DFT results

[LAK on r2SCAN geometries] amorphous InGaZnO_x (In/Ga/Zn molar ratio 2/1/2), O atom (bonded to 1 In, 1 Ga and 1 Zn; to 2 In, 1 Ga and 1 Zn without the defect; 2.29 Å from the defect) at an O vacancy (charge +2; the missing O was bonded to 2 In, 1 Ga and 1 Zn; nearest metals Zn at 2.0 Å, Ga at 2.5 Å, In at 2.6 Å, In at 2.7 Å and Ga at 2.8 Å) (remark: such values missed their lab check; a learned potential made the glass): ¹⁷O quadrupolar coupling constant C_Q = 3.90 MHz
[HSE06 on r2SCAN geometries] amorphous In-Ga-Zn oxide (In:Ga:Zn = 2:1:1), O atom (bonded to 3 In and 1 Ga; to 2 In, 1 Ga and 1 Zn without the defect; 3.39 Å from the defect) at an O vacancy holding one H (charge -1; as H on metal; the missing O was bonded to 1 In, 1 Ga and 1 Zn; nearest metals Zn at 1.5 Å, Ga at 1.8 Å, In at 2.0 Å, Ga at 2.7 Å and Zn at 3.5 Å) (remark: such values missed their lab check; a learned potential made the glass; the structure isn't a minimum in HSE06; it may ionize in a larger cell; metals trap two of the electrons, and in HSE06 such forms are almost never as stable as charge +1): ¹⁷O quadrupolar coupling constant C_Q = 4.82 MHz
[LAK on r2SCAN geometries] amorphous In-Ga oxide (In:Ga = 1:5), O atom (bonded to 1 In and 2 Ga; 2.86 Å from the defect) at an O vacancy with one H 2.8 Å away (charge -1; as H on metal; the missing O was bonded to 3 Ga; the metals nearest to the vacant site are Ga at 1.5 Å, Ga at 1.7 Å, Ga at 2.2 Å, Ga at 3.2 Å and Ga at 3.3 Å) (remark: such values missed their lab check; a learned potential made the glass; metals trap two of the electrons, and in HSE06 such forms are almost never as stable as charge +1): ¹⁷O quadrupolar coupling constant C_Q = 4.88 MHz
[HSE06 on r2SCAN geometries] amorphous In-Zn-O with In:Zn = 2:1, O atom (bonded to 3 In and 1 Zn at 2.00 to 2.32 Å), sample 7, generated by quenching, no defect introduced (remark: such values missed their lab check; a learned potential made the glass): ¹⁷O quadrupolar coupling constant C_Q = -3.21 MHz